{"formula": "chlorinated monoclinic HfO2(-111) surface at a Cl coverage of 9.2 nm⁻²", "case": "reaction Hf* + 4 Cl* → Hf vacancy + HfCl4(g) at a top Hf atom (originally bonded to 4 O and 3 Cl), 1.31 nm² cell", "xc": "HSE06-D3(BJ)//r2SCAN+rVV10", "remark": "not checked against measurements; includes the strain of a crowded layer; may include a rearrangement of the surface", "desorption energy of the etch product [eV]": 1.88}